First-principles data

* AlB3As4 (space group R3m, No. 160), under 4 GPa: r2SCAN (remark: without LO-TO splitting) highest Γ-point phonon frequency 706 cm⁻¹
* Ge2PtSe3S3 (space group Cm): rVV10 (remark: doubtful: the gap is so narrow that the bands may be inverted) hole effective mass (harmonic mean over directions) 0.358 m0
* HfZrSiP (space group R3m, No. 160): PET-OMat-S (machine-learned potential) volume 19.0 Å3/atom
* Be2Mg2STe3 (space group P-4m2): LDA (remark: without LO-TO splitting) highest Γ-point phonon frequency 490 cm⁻¹